Crystal	Space group	System	Method	Remark	Result	expt.
Sr3Fe2CoO9	P-3m1	-	r²SCAN	-	lattice parameter a 5.385 Å; unit-cell edge length c 6.604 Å	-
β-TeI	C2/m	neutral I-on-Te antisite (3-fold site), 24-atom cell, I-rich	rVV10	-	defect formation enthalpy ΔHf -0.1 eV	-
Y2CuAs2 (11-20)	P63/mmc, #194	d_slab = 4.1 Å	PET-MAD-S 1.6 (machine-learned potential)	-	surface energy 1.2 J m-2	-
RuRh8	I4/mmm	(100) surface, 8.0 Å film	GGA-PBEsol	-	surface energy 2.9 J m-2	-
Hf3N	P6322, #182	neutral interstitial Ne (Ne_{i}), 24-atom supercell, Hf-rich conditions	r²SCAN	-	defect formation enthalpy ΔHf 4.9 eV	-
In3GaAl3P7	Imm2, #44	Hf on the In site (HfIn) (site 1 of 3), 1/6 substitution	GAM	doubtful	M_tot per cell 0.190 μB; max. atomic spin moment ms 0.093 μB	-
Fe6CoPd5	Immm, #71	-	GGA-PBEsol	-	magnetization M 1.7 Bohr magnetons per atom	-
Y3Sc2InN6 (010)	Cmmm, #65	d_slab = 7.1 Å	GGA-PBEsol	-	electron affinity χ 2.2 eV	-
Cs2K2CdP2	R-3m, #166	-	GGA-PBEsol	-	K0 16 GPa	-
CaRu2As2	I4/mmm, #139	Sb on the As site (SbAs), 1/10 substitution	r²SCAN	-	substitutional energy 0.8 eV	-
BaPtZn3	I4mm	-	PET-OMAD-S (machine-learned potential)	-	K0 61 GPa	-
NiZnAs (001)	P4/nmm, #129	d_slab = 11.0 Å	r²SCAN	-	mean NN distance 2.471 Å; extent of the slab's atomic coordinates along the surface normal 8.703 Å; shortest interatomic distance 2.445 Å	-
Hf2TiMo3N6	P1	neutral Mo vacancy (site 3 of 3), 36-atom cell	r²SCAN	-	density of states N(E) averaged over approximately EF ± 0.4 eV 0.312 states/eV per atom	-
CoCu3Al	I4mm	(110) surface, 5.6 Å film	LDA	-	work function φ 4.8 eV	-
Y3Ni2AuIn3	P-62m	-	GGA-PBEsol	-	K0 96 GPa	-
TiW3N4 (100)	Imm2, #44	d_slab = 4.3 Å	HSE12s	-	work function φ 4.1 eV	-
BaZrO3	I4/mcm	Ca substituting for Zr, 12.5% Ca	HSE12s	-	theoretical widest band gap in the vicinity of the Fermi level 4.439 eV; theoretical energy separation between the highest filled and lowest empty states 0.000 eV; M_tot per cell 2 μB; max. atomic spin moment ms 0.260 μB	undoped BaZrO3 (cubic perovskite, Pm-3m): band gap = 5.33 eV
SrAuBi	F-43m, #216	-	GGA-PBEsol	-	theoretical band gap 0.0 eV	-
Ir3Co (11-20)	R-3m, #166	d_slab = 5.4 Å	r²SCAN	doubtful	surface energy 3.0 J m-2	-
Na2ScO6I (11-20)	R-3, #148	d_slab = 8.2 Å	r²SCAN	-	surface energy 1.5 J m-2	-
La3Ag2Zn (110)	P4/mmm, #123	d_slab = 5.3 Å	HSE	-	density of states N(E) averaged over approximately EF ± 0.2 eV 1.050 states/eV per atom	-
NbMo3As6	Cm	neutral Nb-on-As antisite (site 6 of 6), 30-atom cell	r²SCAN	-	average outward relaxation of the first-neighbor shell around the defect 0.080 Å; largest displacement magnitude among host-lattice atoms 0.342 Å	-
GaAlSe3	Cmc21, #36	-	PET-OMat-S (machine-learned potential)	doubtful: it includes the strain energy of another functional's geometry	E_form -0.7 eV/atom	-
LaAgOSe (101)	P4/nmm, #129	d_slab = 11.2 Å	r²SCAN+D3(BJ)-ATM	-	theoretical band gap 1.5 eV	-